Simulation summary

r2SCAN meta-GGA predicts that BaAu [Pnma] has a dν/dP of the highest-wavenumber mode of 4.7 cm-1/GPa, a mode Grüneisen parameter γ of the highest optical phonon of 1.60, a min. Grüneisen γ (modes ≥ 50 cm-1) of 1.0 and a K0 of 34 GPa.

r2SCAN meta-GGA predicts that monoclinic Cu2SiS3 has a dν/dP of the highest-wavenumber mode of 6.1 cm-1/GPa, a mode Grüneisen parameter γ of the highest optical phonon of 0.97, a min. Grüneisen γ (modes ≥ 50 cm-1) of 0.0 and a K0 of 89 GPa.

r2SCAN meta-GGA gives SrGaSn [P63/mmc] a dν/dP of the highest-wavenumber mode of 5.3 cm-1/GPa, a mode Grüneisen parameter γ of the highest optical phonon of 1.08, a min. Grüneisen γ (modes ≥ 50 cm-1) of 0.2 and a K0 of 41 GPa.

r2SCAN meta-GGA gives monoclinic BiTeO4 [C2] a dν/dP of the highest-wavenumber mode of 4.8 cm-1/GPa, a mode Grüneisen parameter γ of the highest optical phonon of 0.52 and a K0 of 80 GPa.

r2SCAN+rVV10 predicts that CdI2-type MgI2 has a dν/dP of the highest-wavenumber mode of 5.9 cm-1/GPa, a mode Grüneisen parameter γ of the highest optical phonon of 0.37, a min. Grüneisen γ (modes ≥ 50 cm-1) of 0.37 and a K0 of 16 GPa.

r2SCAN meta-GGA predicts that InN [F-43m] has a dν/dP of the highest-wavenumber mode of 5.3 cm-1/GPa, a mode Grüneisen parameter γ of the highest optical phonon of 1.61, a min. Grüneisen γ (modes ≥ 50 cm-1) of 1.61 and a K0 of 140 GPa. In the lab, InN (wurtzite, P63mc) shows a bulk modulus of 144 GPa (X-ray diffraction).

r2SCAN meta-GGA predicts that orthorhombic Ga3Co5 [Cmmm] has a dν/dP of the highest-wavenumber mode of 3.2 cm-1/GPa, a mode Grüneisen parameter γ of the highest optical phonon of 2.15, a min. Grüneisen γ (modes ≥ 50 cm-1) of 1.1 and a K0 of 189 GPa.

r2SCAN meta-GGA gives cubic AlTaNi2 [Fm-3m] a dν/dP of the highest-wavenumber mode of 2.7 cm-1/GPa, a mode Grüneisen parameter γ of the highest optical phonon of 1.84, a min. Grüneisen γ (modes ≥ 50 cm-1) of 1.84 and a K0 of 210 GPa.

r2SCAN+rVV10 predicts that orthorhombic BiCaLi [Pnma] has a dν/dP of the highest-wavenumber mode of 15.1 cm-1/GPa, a mode Grüneisen parameter γ of the highest optical phonon of 1.47, a min. Grüneisen γ (modes ≥ 50 cm-1) of 0.7 and a K0 of 34 GPa.

r2SCAN meta-GGA predicts that rhombohedral Hf8C5N3 [R-3m] has a dν/dP of the highest-wavenumber mode of 3.2 cm-1/GPa, a mode Grüneisen parameter γ of the highest optical phonon of 1.19, a min. Grüneisen γ (modes ≥ 50 cm-1) of 1.19 and a K0 of 259 GPa.

r2SCAN meta-GGA gives CrB-type YSi [Cmcm] a dν/dP of the highest-wavenumber mode of 6.9 cm-1/GPa, a mode Grüneisen parameter γ of the highest optical phonon of 1.91, a min. Grüneisen γ (modes ≥ 50 cm-1) of 1.2 and a K0 of 93 GPa.

r2SCAN meta-GGA predicts that hexagonal Ga2Mn3Tb3Si [P-62m] has a dν/dP of the highest-wavenumber mode of 6.5 cm-1/GPa, a mode Grüneisen parameter γ of the highest optical phonon of 1.75, a min. Grüneisen γ (modes ≥ 50 cm-1) of 0.8 and a K0 of 77 GPa.

r2SCAN+rVV10 gives orthorhombic MnBaS2 [Cmcm] a dν/dP of the highest-wavenumber mode of 10.3 cm-1/GPa, a mode Grüneisen parameter γ of the highest optical phonon of 1.29, a min. Grüneisen γ (modes ≥ 50 cm-1) of -0.3 and a K0 of 50 GPa.

r2SCAN+rVV10 predicts that cubic SnSr3N [Pm-3m] has a dν/dP of the highest-wavenumber mode of 7.6 cm-1/GPa, a mode Grüneisen parameter γ of the highest optical phonon of 1.48, a min. Grüneisen γ (modes ≥ 50 cm-1) of 0.0 and a K0 of 47 GPa.

r2SCAN+U predicts that LTT NiLa2O4 has a dν/dP of the highest-wavenumber mode of 8.9 cm-1/GPa, a mode Grüneisen parameter γ of the highest optical phonon of 1.74, a min. Grüneisen γ (modes ≥ 50 cm-1) of -3.2 and a K0 of 134 GPa.

r2SCAN+rVV10 gives trigonal CeCs2Cl6 [P-3m1] a dν/dP of the highest-wavenumber mode of 9.4 cm-1/GPa, a mode Grüneisen parameter γ of the highest optical phonon of 0.58, a min. Grüneisen γ (modes ≥ 50 cm-1) of 0.4 and a K0 of 18 GPa.